Calculated properties

At the LAK on r2SCAN geometries level, an O atom (bonded to 1 In, 1 Ga and 1 Zn; 2.74 Å from the defect) at an O vacancy holding one H (charge -1; as H on metal; the missing O was bonded to 2 In and 1 Ga; nearest metals In at 1.8 Å, Ga at 2.1 Å, In at 2.4 Å, In at 3.5 Å and Ga at 3.5 Å) in amorphous InGaZnO4 cooled from the melt at 270 K/ps (remark: such values missed their lab check; a learned potential made the glass; it may ionize in a larger cell; metals trap two of the electrons, and in HSE06 such forms are almost never as stable as charge +1) shows a ¹⁷O NMR quadrupolar coupling parameter C_Q of 5.00 MHz.